Simulation summary

compound & system & theory & remark & free-surface segregation energy from a substitutional site in bulk Mo (negative if bound) (solute at its most stable site on either fracture surface) [eV] \\
\hline
Mn at the Σ3 (111)[1-10] symmetric tilt grain boundary in bcc Mo & one solute atom per 0.69 nm² & r²SCAN & not checked against measurements & -0.83 \\